| Compound | Symmetry | Case | Method | Result |
|---|---|---|---|---|
| 3R-copper aluminum oxide | - | uniaxially strained by +3% along [1-100] | DFT-PBEsol | elastic strain energy 6.633 meV per atom; uniaxial stress σ (positive in tension) 7.557 GPa |
| CrMn3Ni2 | Amm2 | +2.4% biaxial strain in the (001) plane | PET-OMAD-S (machine-learned potential) | elastic strain energy 12.98 meV per atom; mean biaxial stress (tension positive) 8.176 GPa |